the vanadium cobalt ruthenium arsenide V2CoRuAs2 (P21/m) (double counting: fixed, bands: pbesol, kelvin: 600) was studied in PBEsol+DMFT at 600 K with a fixed double counting, paramagnetic, where its DMFT-calculated electronic gap of the paramagnet equals 0.0 eV, its DMFT mass enhancement equals 2.16, its γ per formula unit (DMFT) equals 46.4 mJ/(mol K²), its maximum persistent local magnetic moment along one axis in the paramagnetic state (DMFT) equals 1.15 Bohr magnetons and its highest DMFT-calculated instantaneous local moment along the quantization axis equals 2.20 Bohr magnetons.
Within DFT-r2SCAN, the vanadium chromium cobalt silicide VCrCo2Si2 (Pmc21) is found to have an E_f of -0.45 eV atom⁻¹.
Within DFT-r2SCAN, the (001) surface plane of barium copper sulfide BaCu2S2 (I41/amd) is found to have an ionization potential of 4.16 eV.
the hafnium iron silicide HfFeSi (P-62m) was studied in DFT-r2SCAN, where its maximum local magnetic moment equals 2.08 Bohr magnetons, its saturation magnetisation μ_0M_s equals 0.00 T, its absolute DOS spin polarization at EF equals 0.00 % and its FM stabilisation energy against the most favourable competing order equals -119 meV per magnetic atom.
the lithium cadmium indium telluride LiCd2InTe4 (I-42m) was studied in DFT-HSE06, where its E_f equals -0.68 eV atom⁻¹.
the Nd-Zr-Ta compound NdZr3Ta2 (P-3m1) was studied in DFT-r2SCAN, where its V/N equals 22.8 Å³ per atom.
The (001) surface plane of lutetium ruthenium silicide LuRu2Si2 (I4/mmm) was studied in DFT-r2SCAN, where its E_vac − EF equals 2.69 eV.
Within DFT-HSE06, AgBI4 (Cmcm) is found to have a theoretical direct gap Eg^dir of 2.55 eV.
MnGdSrGeO6 (P21) was studied in r2SCAN+U, where its V/N equals 11.4 Å³ per atom.
Within DFT-r2SCAN, the Y-Nb-Fe compound YNb3Fe8 (P3m1) is found to have a maximum local magnetic moment of 2.66 Bohr magnetons, a saturation magnetisation μ_0M_s of 1.11 T and an absolute DOS spin polarization at EF of 29 %.
Within DFT-r2SCAN, the zinc tantalum nitride ZnTaN2 (P21/m) is found to have a mass density of 8.76 g/cm³, an energy relative to competing phases of 77 meV atom⁻¹ and a cohesive energy of the solid of 5.57 eV atom⁻¹.
the La-Co-Ni compound LaCoNi4 (Cmmm) was studied in DFT-r2SCAN, where its mass density equals 8.42 g/cm³, its energy relative to competing phases equals 35 meV atom⁻¹, its cohesive energy of the solid equals 4.72 eV atom⁻¹ and its density of states at the Fermi level equals 0.75 per eV per atom.
Within DFT-r2SCAN, the titanium manganese carbide Ti3MnC4 (Pm-3m) is found to have a mass density of 5.19 g/cm³, an energy relative to competing phases of 110 meV atom⁻¹, a cohesive energy of the solid of 6.61 eV atom⁻¹ and a density of states at the Fermi level of 0.10 per eV per atom.
Within an optimally tuned hybrid (PBE-based), the magnesium telluride MgTe (R-3m) is found to have a tuned short-range Fock exchange fraction α of 46.8 % and a spread of the Wannier function used for tuning of 2.90 Å².
Within DFT-r2SCAN, the chromium technetium manganese hydride Cr4TcMn5H10 (P4/m) is found to have a total magnetic moment per atom of 0.00 Bohr magnetons per atom.
the lanthanum zinc phosphide La4Zn5P (P-3m1) was studied in DFT-r2SCAN, where its V/N equals 25.6 Å³ per atom.